DFT results

compound	space group	system	theory	remark	result
VRu2Si	Fm-3m	at 10 GPa	PBEsol+DMFT	not the ground state	largest screened d-shell local moment in the paramagnetic phase 0.680 μ_B; highest instantaneous on-site magnetic moment of the d electrons 1.894 μ_B; ratio of the quasiparticle effective mass to the band mass 1.661
Al2 Mg2 S2 Se3	P-3m1	-	PBEsol+D3(BJ)	-	elastic stiffness c13 22.05 GPa; elastic stiffness c33 76.61 GPa; elastic stiffness c44 17.52 GPa; ν_H 0.278